Computed values

## LaCu2Zn4 [I4/mmm, tetragonal]
TM results
DOS near E_F (about ±0.4 eV): 0.313 states/eV per atom

## TaNb5Al7 [R3m, rhombohedral]
r²SCAN results
DOS near E_F (about ±0.4 eV): 0.571 states/eV per atom
E_mix (ref. Ta6Al7 and Nb6Al7, both R-3m): 1.529 meV per atom

## LaY2Ni9 [C2/m], Pd substituting for Ni (site 3 of 3), 1 in 27
r²SCAN results
DOS near E_F (about ±0.4 eV): 0.945 states/eV per atom

## Ta7Nb5 [Cmmm], Zr substituting for Nb (site 3 of 3), 1 in 10
HSE results
DOS near E_F (about ±0.4 eV): 1.136 states/eV per atom

## Sc25Cd2N27 [Immm, orthorhombic], closely spaced impurity pair
GGA-PBEsol results
DOS near E_F (about ±0.4 eV): 0.208 states/eV per atom
E_int of the pair (< 0 for attraction): 0.055 eV

## cubic perovskite BaMoO3, point defect Nb(Ba), 1 in every 8 substituted
r²SCAN results
remark: doubtful: the cell's symmetry or starting geometry may have kept it from a lower structure
DOS near E_F (about ±0.4 eV): 0.462 states/eV per atom

## Cu5Al11 [P4mm, tetragonal], point defect Pt(Cu) (site 2 of 5), doped with 20% platinum
LDA results
DOS near E_F (about ±0.4 eV): 0.349 states/eV per atom

## Ni2B (dinickel boride) [I4/mcm, tetragonal], point defect Al(B), doped with 25% aluminum
TPSS results
remark: doubtful: the k-mesh, or the interpolation on it, may be too coarse
DOS near E_F (about ±0.4 eV): 0.645 states/eV per atom

## V6RhPt [Pm-3], Fe substituting for Rh, 1 in 4
HSE03 results
DOS near E_F (about ±0.4 eV): 0.746 states/eV per atom

## ScCu6Si2 [P4/mmm, tetragonal]
optB88-vdW results
DOS near E_F (about ±0.4 eV): 0.342 states/eV per atom

## Pd3NiGe4 [Pm, monoclinic], neutral point defect V(Pd) (site 2 of 3), 32-atom supercell
HSE results
DOS near E_F (about ±0.4 eV): 0.240 states/eV per atom

## TiMnTe4 [P-3m1, trigonal], point defect Sb(Te) (next to 3 Ti), 1 in every 16 substituted
LDA results
DOS near E_F (about ±0.4 eV): 0.670 states/eV per atom
spin polarization P close to the Fermi level: -19.54 %
total spin magnetic moment of the cell: 10.82 μB
highest spin moment of any atom: 2.869 μB

## PtNi12Sb3 [P4/mmm, tetragonal]
HSE results
DOS near E_F (about ±0.4 eV): 0.557 states/eV per atom

## Zr3Zn3N [Fd-3m, cubic], point defect Li(Zn) (6-fold site), 1 in every 12 substituted
r²SCAN results
DOS near E_F (about ±0.4 eV): 0.651 states/eV per atom

## niggliite (PtSn), point defect Mn(Pt), doped with 25% manganese
r²SCAN results
DOS near E_F (about ±0.4 eV): 0.380 states/eV per atom
spin polarization P close to the Fermi level: 0.95 %
total spin magnetic moment of the cell: 3.423 μB
highest spin moment of any atom: 3.794 μB

## Ta13Cr3 [Amm2, orthorhombic], neutral point defect V(Ta) (site 3 of 7), 32-atom supercell
HSEsol results
DOS near E_F (about ±0.4 eV): 0.865 states/eV per atom

## FeSi2 (iron disilicide) [P4/mmm, tetragonal], point defect Ga(Si), 1 in every 16 substituted
LDA results
DOS near E_F (about ±0.4 eV): 0.366 states/eV per atom

## Ta4V4Fe3Co [P4/nbm, tetragonal]
GGA-PBEsol results
DOS near E_F (about ±0.4 eV): 1.242 states/eV per atom
E_mix (ref. TaVCo and TaVFe, both P4/nbm): 0.684 meV per atom

## Nb2VAu2 [I4/mmm, tetragonal]
HSE results
DOS near E_F (about ±0.4 eV): 0.543 states/eV per atom

## Sr2N2I [P-1]
r²SCAN results
DOS near E_F (about ±0.4 eV): 0.403 states/eV per atom

## Pt5AlSi [P4/mmm, tetragonal], neutral point defect Pt(Al), 28-atom supercell
HSE results
DOS near E_F (about ±0.4 eV): 0.395 states/eV per atom

## Sr2Ni4SnAs3 [P-4m2], Ga substituting for Sn, 1 in 4
GGA-PBEsol results
DOS near E_F (about ±0.4 eV): 0.629 states/eV per atom

## La8Ge5Sn [I-4, tetragonal], neutral point defect Sn(Ge) (site 1 of 2), 28-atom supercell
r²SCAN results
DOS near E_F (about ±0.4 eV): 0.416 states/eV per atom

## Mg3Pt12Ag [P4/mmm]
r2SCAN+SOC results
DOS near E_F (about ±0.4 eV): 0.757 states/eV per atom